According to r2SCAN+SOC, a neutral Al-on-Sc antisite (8-fold site) in Sc$_4$Ag$_2$ZnAl (space group R$\bar{3}$m) (32 atoms per supercell) has a density of states within about 0.4 eV of the Fermi energy of 0.748 states/eV per atom.
According to GGA-PBEsol, a neutral Hf-on-Co antisite in Co$_2$HfCSi (space group Cmcm) (30 atoms per supercell) has a density of states within about 0.4 eV of the Fermi energy of 0.621 states/eV per atom.
According to HSE, an In atom occupying a Si lattice site (5-fold site) in SrCuSi$_3$ (space group I4mm) (1 out of 27) has a density of states within about 0.4 eV of the Fermi energy of 0.178 states/eV per atom.
According to r²SCAN, a neutral Al monovacancy (next to 6 Al and 6 Nb) in Nb$_2$MoAlC$_2$ (space group P3m1) (48 atoms per supercell) has a density of states within about 0.4 eV of the Fermi energy of 0.426 states/eV per atom.
According to rev-vdW-DF2, PtInF$_6$ (space group C2/m) (remark: doubtful: a missing or small moment may come from starting with too little spin, or none) has a density of states within about 0.4 eV of the Fermi energy of 0.339 states/eV per atom.
At the HSE level, Pt$_4$GaSn (space group P4/mmm) shows a density of states within about 0.4 eV of the Fermi energy of 0.280 states/eV per atom.
According to HSE, a Se atom occupying a W lattice site in WAs$_2$ (space group C2/m) (1 out of 12) has a density of states within about 0.4 eV of the Fermi energy of 0.282 states/eV per atom.
According to HSE, a Zr atom occupying a Nb lattice site in ordered Ta$_{0.5}$Nb$_{0.5}$W (space group P4/mmm) (1 out of 8) has a density of states within about 0.4 eV of the Fermi energy of 0.704 states/eV per atom.
At the GGA-PBEsol level, a Nb atom occupying a vanadium lattice site in VMo$_3$ (space group Fm$\bar{3}$m) (1 out of 8) shows a density of states within about 0.4 eV of the Fermi energy of 0.552 states/eV per atom.
At the r²SCAN level, an As atom occupying a Bi lattice site in Pt$_9$In$_2$Bi (space group P4/mmm) (1 out of 4) shows a density of states within about 0.4 eV of the Fermi energy of 0.480 states/eV per atom.
According to AM05, Rh$_2$Al$_5$ (space group P6$_3$/mmc) has a density of states within about 0.4 eV of the Fermi energy of 0.177 states/eV per atom.
At the GGA-PBEsol level, Ge3Si4C3 (space group Cm) shows a density of states within about 0.4 eV of the Fermi energy of 0.126 states/eV per atom.
According to r²SCAN, a neutral Ir-on-Ta antisite (next to 10 Ir and 2 Ta) in Ta$_3$Ir$_5$ (space group Cmmm) (32 atoms per supercell) has a density of states within about 0.4 eV of the Fermi energy of 0.560 states/eV per atom.
At the rVV10 level, a S atom occupying a Br lattice site (site 1 of 3) in ZrIBr$_2$ (space group Amm2) (1 out of 16) shows a density of states within about 0.4 eV of the Fermi energy of 0.422 states/eV per atom.
According to MVS, Hf$_5$Ni (space group P2/m) has a density of states within about 0.4 eV of the Fermi energy of 0.968 states/eV per atom.
According to r²SCAN, Ir2Ni4GaSi (space group P-4m2) has a density of states within about 0.4 eV of the Fermi energy of 0.731 states/eV per atom, a spin polarisation near the Fermi level of -50.30 % and a largest local magnetic moment (spin contribution) of 0.818 Bohr magnetons.
According to OFR2, Hg4Ag4Pd (space group I4/mmm) has a density of states within about 0.4 eV of the Fermi energy of 0.302 states/eV per atom.
At the GGA-PBEsol level, a neutral Au monovacancy in Pd$_5$AuIn$_2$ (space group I4/mmm) (32 atoms per supercell) shows a density of states within about 0.4 eV of the Fermi energy of 0.564 states/eV per atom.
At the HISS level, a Sb atom occupying a S lattice site (site 2 of 7) in TaW$_3$S$_7$Se (space group Cm) (1 out of 14) shows a density of states within about 0.4 eV of the Fermi energy of 0.289 states/eV per atom.
According to r2SCAN+SOC, a W atom occupying a Ti lattice site (site 1 of 2) in Ti$_2$NbMo$_3$N$_6$ (space group R3) (1 out of 8) has a density of states within about 0.4 eV of the Fermi energy of 0.356 states/eV per atom.
According to revTPSS, TiAl$_3$ (space group I4/mmm) has a density of states within about 0.4 eV of the Fermi energy of 0.381 states/eV per atom.
At the r2SCAN+SOC level, BiAsSe (space group Pnma) shows a density of states within about 0.4 eV of the Fermi energy of 0.096 states/eV per atom.
At the r²SCAN level, Ca$_2$YAu$_3$ (space group Cmmm) shows a density of states within about 0.4 eV of the Fermi energy of 0.574 states/eV per atom.
At the DFT-LDA level, NiAl$_2$O$_4$ (space group I4$_1$/amd) shows a density of states within about 0.4 eV of the Fermi energy of 0.439 states/eV per atom, a spin polarisation near the Fermi level of -99.94 % and a largest local magnetic moment (spin contribution) of 1.585 Bohr magnetons.
According to OFR2, SrAgAl6 (space group P4/mmm) has a density of states within about 0.4 eV of the Fermi energy of 0.268 states/eV per atom.
At the r2SCAN+SOC level, a neutral Al-on-Ti antisite (6-fold site) in Ti3Ta2Al2C3 (space group R-3m) (40-atom cell) shows a density of states within about 0.4 eV of the Fermi energy of 0.283 states/eV per atom.
At the GGA-PBEsol level, a vanadium atom occupying a Nb lattice site (next to 7 Mo and 1 Nb) in Nb$_9$Mo$_7$ (space group Pm$\bar{3}$m) (1 out of 18) shows a density of states within about 0.4 eV of the Fermi energy of 0.755 states/eV per atom.
According to r²SCAN, a Cd atom occupying a Co lattice site (14-fold site) in Co$_4$N (space group Pm$\bar{3}$m) (Cd doping level: 12.5%) (remark: doubtful: the cell isn't fully relaxed) has a density of states within about 0.4 eV of the Fermi energy of 0.845 states/eV per atom, a spin polarisation near the Fermi level of -54.18 %, a total magnetic moment per cell of 9.091 Bohr magnetons and a largest local magnetic moment (spin contribution) of 2.058 Bohr magnetons.
At the HSE level, a neutral Pd monovacancy (site 4 of 7) in Pd$_{13}$In$_3$ (space group Amm2) (32 atoms per supercell) shows a density of states within about 0.4 eV of the Fermi energy of 0.477 states/eV per atom.
According to GGA-PBEsol, a neutral Zn monovacancy in La$_2$PdZn (space group P2$_1$/m) (32 atoms per supercell) has a density of states within about 0.4 eV of the Fermi energy of 1.028 states/eV per atom.
At the r²SCAN level, LaCoBC (space group P4/nmm) shows a density of states within about 0.4 eV of the Fermi energy of 0.674 states/eV per atom, a spin polarisation near the Fermi level of -63.88 % and a largest local magnetic moment (spin contribution) of 1.064 Bohr magnetons.
According to DFT-LDA, SrAu$_2$Ag$_2$ (space group I4/mmm) has a density of states within about 0.4 eV of the Fermi energy of 0.342 states/eV per atom.